Computed values

[GFN1-xTB (tight binding)] rhombohedral Ga4BAs5 (R3m): atomic volume = 21.8 Å3/atom